DFT results

Task: estimate the DFT-PBEsol result for K2CaBr4 (No. 139).
Answer: volume 37 Å³/atom

Q: What does DFT-HSE06 give for MgLu2B6 (No. 191) (P6/mmm ordering, 33% unlike pairs)?
A: The calculated band gap is 0.0 eV.

Q: What does DFT-r2SCAN give for CoIn8 (No. 189) ((0001)-plane biaxial strain: -1.5%)?
A: The lattice constant a is 7.674 Å, the lattice constant c is 4.084 Å, the density is 7.792 g/cm³, the mean distance to the nearest neighbour is 2.784 Å, the shortest distance from In to its first shell of neighbours is 2.716 Å and the longest distance from In to its first shell of neighbours is 3.215 Å.

Q: What does BLYP give for LaCsSeTe (R3m)?
A: The formation energy is -1.7 eV/atom.